With r2SCAN+rVV10, we obtain for AuCu₂NiSn₂(100) in C2/m (19.5 Å thick layer) a density of states within about 0.2 eV of the Fermi level of 0.365 states/eV per atom. With MGGAC, we obtain for LaScPd₂ in P4/mmm a density of states within about 0.2 eV of the Fermi level of 0.919 states/eV per atom and a mean Fermi velocity of 4.290 10⁵ m/s. With DFT-r2SCAN, we obtain for L12 Ag₃In(311) (3.7 Å thick layer) (remark: doubtful) a density of states within about 0.2 eV of the Fermi level of 0.468 states/eV per atom. Calculations on NaCl-type gallium(II) telluride(110) (10.2 Å thick layer) with DFT-PBEsol yield a density of states within about 0.2 eV of the Fermi level of 0.441 states/eV per atom.